Computed values

crystal  symmetry  system  theory  remark  formation energy [eV]
Al$_{3}$AuLa  I4mm  neutral nitrogen interstitial defect (N$_{\mathrm{i}}$), 25-atom supercell, elemental reference states  PET-OMAD-S (machine-learned potential)  -  -1.4
SnPbS$_{2}$  Amm2  neutral tin on the sulfur site (Sn$_{\mathrm{S}}$) (5-fold site), 24-atom supercell, elemental reference states  LDA  -  2.5
K$_{3}$Cl$_{2}$Br  P$\bar{3}$m1  neutral bromine vacancy (V$_{\mathrm{Br}}$), 36-atom supercell, elemental reference states  PBE  -  4.1
altaite (lead telluride)  -  neutral lead on the tellurium site (Pb$_{\mathrm{Te}}$), 32-atom simulation cell, Te-rich chemical potentials  r2SCAN  doubtful  3.4
NaLiNb2O6  R3  neutral Nb-on-Na antisite, 40-atom cell, from the pure elements  r²SCAN+D3(BJ)  -  2.4
GeSi2  P3m1  neutral Si vacancy (site 1 of 8), 48-atom cell, Ge-rich  PET-MAD-S 1.6 (machine-learned potential)  -  2.9
Nb$_{5}$TaN$_{6}$  Pmm2  neutral nitrogen vacancy (V$_{\mathrm{N}}$) (site 3 of 4), 24-atom supercell, elemental reference states  SevenNet-l3i5 (machine-learned potential)  -  3.6
BiSb3SeTe5  Cm  neutral Se-on-Sb antisite (site 2 of 3), 30-atom cell, from the pure elements  LDA  -  1.2
NaInO$_{2}$ (sodium indate)  R$\bar{3}$m  neutral oxygen vacancy (V$_{\mathrm{O}}$), 28-atom supercell, elemental reference states  MACE-MPA-0 (machine-learned potential)  -  4.9
2H-MoSe2  P63/mmc  neutral Mo vacancy, 24-atom cell, Mo-rich  PBE+D3(BJ)  -  5.3
Si$_{2}$CGe  P3m1  neutral carbon on the silicon site (C$_{\mathrm{Si}}$) (3-fold site), 36-atom supercell, elemental reference states  PBEsol  doubtful: it includes the strain energy of another functional's geometry  4.9
PdTeSe  P3m1  neutral Te-on-Pd antisite, 27-atom cell, from the pure elements  r2SCAN  doubtful: it includes the strain energy of another functional's geometry  1.9